Q: What does r2SCAN+rVV10 give for the (100) surface of rock-salt ErSb (space group Fm-3m)?
A: The surface energy σ is 0.78 J/m².